Calculated properties

Zr5Mo2 in I4/mmm, on the lattice of Nb5Mo2 by optB88-vdW => electronic density of states near the Fermi level (within about 0.2 eV) 1.341 states/eV per atom
PbHgMg4Se4Te2 in Cm, monoclinic, (010) biaxial strain, ε∥ = +3%, ε⊥ = 0 by DFT-LDA => calculated minimum vertical band gap 1.308 eV
Ir6Ge2Si in P-62m, hexagonal, in the Ni6Ge2Si lattice by GGA-PBEsol => electronic density of states near the Fermi level (within about 0.2 eV) 0.950 states/eV per atom, c11 718.5 GPa, c12 686.4 GPa, c13 878.6 GPa, c33 232.6 GPa, c44 242.1 GPa
Al3RhNi2 in P3m1, trigonal by MACE-MPA-0 (machine-learned potential) => Voigt–Reuss–Hill shear modulus 54.91 GPa, E_VRH 145.3 GPa, c11 189.3 GPa, c12 99.11 GPa, c13 92.48 GPa, c33 307.6 GPa